{"formula": "TiPd2Zn3", "sg": "P4mm", "case": "(110) surface, 4.5 Å film", "xc": "DFT (LDA)", "remark": "doubtful", "spin polarization near EF [%]": 8.57}
{"formula": "tetragonal Mg3Sc4Rh", "sg": "#123", "xc": "DFT (r2SCAN)", "remark": "doubtful", "spin polarization near EF [%]": 5.64}
{"formula": "tetragonal Ag2InSnTe4", "sg": "#121", "case": "Ti_Sn, on 1 of 4 sublattice sites", "xc": "DFT (r2SCAN)", "spin polarization near EF [%]": 11.76}
{"formula": "tetragonal Co2ZnGe", "sg": "#123", "case": "Cu_Co, on 1 of 16 sublattice sites", "xc": "DFT-PBEsol", "spin polarization near EF [%]": 1.02, "total magnetic moment per cell [Bohr magnetons]": 0.199, "maximum site-projected spin moment [Bohr magnetons]": 0.306}
{"formula": "monoclinic Mg13Mn (110) surface", "sg": "#12", "case": "14.2-Å-thick slab", "xc": "DFT-PBEsol", "remark": "not the ground state; doubtful", "spin polarization near EF [%]": -17.01}
{"formula": "Pt2Cu", "case": "slab model of the (0001) surface, ~13 Å thick, outermost Pt replaced by Ni", "xc": "HSE12", "spin polarization near EF [%]": -0.54, "maximum site-projected spin moment [Bohr magnetons]": 1.012}
{"formula": "trimanganese dinitride (Mn3N2)", "case": "slab model of the (101) surface, ~11 Å thick, outermost Mn replaced by Cd", "xc": "DFT-PBEsol", "spin polarization near EF [%]": -28.48, "maximum site-projected spin moment [Bohr magnetons]": 2.415}
{"formula": "cubic Yb4Rh7As6", "sg": "#229", "case": "neutral v_As, 34-atom simulation cell", "xc": "DFT-PBEsol", "remark": "doubtful", "spin polarization near EF [%]": -24.36}
{"formula": "tetragonal Zr4CoAg (110) surface", "sg": "#123", "case": "4.5-Å-thick slab", "xc": "HSE12s", "remark": "doubtful: the cells may be in different spin or electronic states, so their differences needn't come from the stated change", "spin polarization near EF [%]": 30.67}
{"formula": "rhombohedral Fe3Te8", "sg": "#148", "case": "Mn_Fe, on 1 of 9 sublattice sites", "xc": "DFT (r2SCAN)", "remark": "doubtful", "spin polarization near EF [%]": 16.83}
{"formula": "CrNi7", "sg": "P4/mmm", "case": "neutral Ni vacancy (site 3 of 3), 32-atom cell", "xc": "DFT-PBEsol", "remark": "doubtful", "spin polarization near EF [%]": -28.10, "total magnetic moment per cell [Bohr magnetons]": 0.324}
{"formula": "cubic CeCu2In", "sg": "#225", "case": "Fe_Cu, on 1 of 16 sublattice sites", "xc": "DFT-PBEsol", "remark": "doubtful", "spin polarization near EF [%]": -25.82, "total magnetic moment per cell [Bohr magnetons]": 0.149}
{"formula": "rhombohedral Ni5O8", "sg": "#166", "xc": "DFT-PBEsol", "remark": "doubtful: the run may have ended in a false, metastable or unconverged electronic or spin state", "spin polarization near EF [%]": -2.56}
{"formula": "cubic NaCrF6", "sg": "#225", "case": "Sr_Na, on 1 of 4 sublattice sites", "xc": "v2-sregTM", "spin polarization near EF [%]": 100, "total magnetic moment per cell [Bohr magnetons]": 5, "maximum site-projected spin moment [Bohr magnetons]": 1.287}
{"formula": "CoAg3Zn4", "sg": "P4/mmm", "case": "(110) surface, 8.0 Å film", "xc": "hybrid DFT (HSE06)", "remark": "doubtful", "spin polarization near EF [%]": -3.27}
{"formula": "ScHfPd6", "sg": "P4/mmm", "case": "Co substituting for Pd (next to 8 Pd and 4 Sc), 1 in 24", "xc": "hybrid DFT (HSE06)", "spin polarization near EF [%]": -3.56, "total magnetic moment per cell [Bohr magnetons]": 1.977, "maximum site-projected spin moment [Bohr magnetons]": 2.039}
{"formula": "Cs2KVCl6", "sg": "Fm-3m", "xc": "DFT-PBEsol", "spin polarization near EF [%]": 100, "maximum site-projected spin moment [Bohr magnetons]": 1.828}
{"formula": "cubic Sr2FeNiO6", "sg": "#225", "xc": "r2SCAN+rVV10", "remark": "doubtful", "spin polarization near EF [%]": -17.59}
{"formula": "tetragonal TiFe2Al5 (100) surface", "sg": "#139", "case": "3.9-Å-thick slab", "xc": "DFT (r2SCAN)", "spin polarization near EF [%]": 3.11, "maximum site-projected spin moment [Bohr magnetons]": 2.696}
{"formula": "L21 TaCo2Al", "case": "Cd_Al, on 1 of 8 sublattice sites", "xc": "SCAN+rVV10", "remark": "doubtful", "spin polarization near EF [%]": 89.12}
{"formula": "tetragonal FePt2 (001) surface", "sg": "#141", "case": "5.7-Å-thick slab", "xc": "DFT (r2SCAN)", "remark": "doubtful", "spin polarization near EF [%]": -39.78}
{"formula": "tetragonal MnFe2CoNi2 (110) surface", "sg": "#99", "case": "6.9-Å-thick slab", "xc": "hybrid DFT (HSE06)", "spin polarization near EF [%]": -27.79, "maximum site-projected spin moment [Bohr magnetons]": 4.204}
{"formula": "cubic americium monophosphide (AmP)", "sg": "#225", "case": "(001) face, 16.8-Å-thick slab", "xc": "DFT-PBEsol", "spin polarization near EF [%]": 99.34, "maximum site-projected spin moment [Bohr magnetons]": 5.839}
{"formula": "Sr2ZrAlO6", "sg": "Fm-3m", "case": "Ti substituting for Zr, 1 in 4", "xc": "HSEsol", "spin polarization near EF [%]": -87.84, "maximum site-projected spin moment [Bohr magnetons]": 0.253}